{"formula": "chalcopyrite ZnGeSb₂", "case": "(100) surface", "xc": "r2SCAN", "γ_surf [J/m^2]": 0.63}
{"formula": "Ca₄Ta₆O₁₉", "sg": "I23", "xc": "r2SCAN", "D_calc [g cm⁻³]": 6.49, "formation energy ΔE_cp relative to the most competing phases [meV/atom]": 116, "cohesion energy [eV atom⁻¹]": 6.96}
{"formula": "In₂SbAs", "sg": "P4̄m2", "case": "Co substituting for In", "xc": "the study of a defect (r2SCAN+rVV10, against HSE06's band edges)", "defect formation energy at mid-gap under the most favorable growth conditions [eV]": 1.47}
{"formula": "GaAl4Sb5", "sg": "Imm2", "experiment": "Al0.8Ga0.2Sb (alloy, F-43m): band gap = 1.49 eV (300 K, cast ingot, p-type 8.6e17 to 2.8e18 cm-3, optical)", "xc": "HSE06", "calculated minimum direct band gap [eV]": 1.81, "calculated E_gap with SO coupling [eV]": 1.35, "D_calc [g cm⁻³]": 4.46, "formation energy ΔE_cp relative to the most competing phases [meV/atom]": 2}
{"formula": "bismuth telluride iodide", "sg": "P3m1", "xc": "HSE06+D3", "net magnetic moment μ [Bohr magnetons per atom]": 0.00}
{"formula": "GaAlN₂", "sg": "I4̄2d", "case": "(110) surface", "xc": "r2SCAN", "remark": "on (110), with the saddle 0.03 eV below the gas", "dissociative adsorption barrier of gas-phase H₂ (r2SCAN) [eV]": 0}
{"formula": "ferroelectric SBT", "case": "(111) surface", "xc": "r2SCAN", "γ_surf [J/m^2]": 0.99}
{"formula": "Zr3PbC", "sg": "Cmcm", "case": "(010) surface", "xc": "r2SCAN", "γ_surf [J/m^2]": 1.44}
{"formula": "ScZr5N6", "sg": "C2/m", "xc": "r2SCAN", "E_ads(F) from r2SCAN [eV]": -2.61}
{"formula": "In₅As₃Se₃", "sg": "Cm", "xc": "derived from a search for surface states (r2SCAN)", "remark": "may differ on a face or cut of like energy", "fraction of the bulk semilocal band gap retained at the surface [%]": 100}
{"formula": "SbPO2F6", "sg": "P-1", "case": "(2-21) surface", "xc": "r2SCAN+rVV10", "γ_surf [J/m^2]": 0.15}
{"formula": "HfMoO4", "sg": "P21/c", "case": "(001) surface", "xc": "r2SCAN+rVV10", "γ_surf [J/m^2]": 1.76}
{"formula": "Co2VGe", "sg": "Fm-3m", "xc": "r2SCAN", "volume [Å3/atom]": 11.7}
{"formula": "CdAlBiTe", "sg": "Pmn2₁", "xc": "HSE06", "calculated E_g [eV]": 0.78}
{"formula": "TiNiZn₂", "sg": "F4̄3m", "xc": "r2SCAN", "volume [Å3/atom]": 13.1}
{"formula": "Ti₂Rh₆B", "sg": "Fm3̄m", "case": "(100) surface", "xc": "r2SCAN", "γ_surf [J/m^2]": 2.56}
{"formula": "TmBiPo₃", "sg": "R3m", "xc": "HSE06", "remark": "4f levels left out", "calculated minimum direct band gap [eV]": 0.70}
{"formula": "Ga₄Sb₃N", "sg": "P4̄3m", "xc": "r2SCAN", "modulus of rigidity [GPa]": 14, "Young's modulus of elasticity [GPa]": 39}
{"formula": "Hf₂ZrN₂", "sg": "R3̄m", "case": "pair: Hf Zr", "xc": "a learned potential, in random cells that it relaxed and DFT didn't", "MLFF-predicted energy of ordering for MLFF-relaxed structures not relaxed in DFT [meV/atom]": 4}
{"formula": "PdAl4Si", "sg": "R-3m", "case": "(0001) surface", "xc": "r2SCAN", "γ_surf [J/m^2]": 1.30}
{"formula": "Zn₄SeS₃", "sg": "I4̄2m", "xc": "r2SCAN+rVV10", "volume [Å3/atom]": 20.1}
{"formula": "Lu₆In₅BO₁₈", "sg": "Cm", "xc": "r2SCANh", "volume [Å3/atom]": 12.9}
{"formula": "Bi₂Te₂O₅(TeO₃)₂", "sg": "P2₁/c", "xc": "HSE06", "calculated E_g [eV]": 4.09}
{"formula": "YMgCo₂Ni₂", "sg": "Imm2", "xc": "r2SCAN", "modulus of rigidity [GPa]": 49, "Young's modulus of elasticity [GPa]": 129}